Simulation summary

* P63mc 4H-SiC with 2.78% Be occupancy of the C sublattice (1.3×10²¹ cm⁻³), periodic array of neutral dopants, site beside 4 Si (quasi-cubic), at the undoped r2SCAN lattice, site symmetry 3m, no spin-orbit coupling: HSE06 on r²SCAN geometries (remark: not checked against measurements; another form is close in energy, and other methods may prefer it; one dopant per cell can't show mixed charge states) number of delocalized host-band carriers per dopant atom 0.00
* rutile GeO2 (P42/mnm) with Si on 4.17% of the Ge sites (1.5×10²¹ cm⁻³), periodic array of neutral dopants, at the undoped r2SCAN lattice, no spin-orbit coupling: HSE06 on r²SCAN geometries (remark: not checked against measurements) number of delocalized host-band carriers per dopant atom 0.00, computed host E_g without dopants 3.720 eV, computed E_g between filled and empty bands (doped supercell, sampled k-points) 3.717 eV
* O-doped 3C-SiC (F-43m) with 3.12% of the Si sites substituted (1.5×10²¹ cm⁻³), periodic array of neutral dopants, at the undoped r2SCAN lattice, site symmetry mm2, no spin-orbit coupling: HSE06 on r²SCAN geometries (remark: not checked against measurements; one dopant per cell can't show mixed charge states) number of delocalized host-band carriers per dopant atom 0.00
* AlSb:O (F-43m, [O] = 1.1×10²¹ cm⁻³, 6.25% of the Sb sublattice), periodic array of neutral dopants, at the undoped r2SCAN+rVV10 lattice, site symmetry 3m, no spin-orbit coupling: LAK on r²SCAN geometries (remark: not checked against measurements; one dopant per cell can't show mixed charge states) number of delocalized host-band carriers per dopant atom 0.00